Calculated properties

A (112̄0) slab of InScO₃ in R3m, No. 160 (3.4 Å film) was studied in r2SCAN meta-GGA, where its ionisation energy equals 5.93 eV.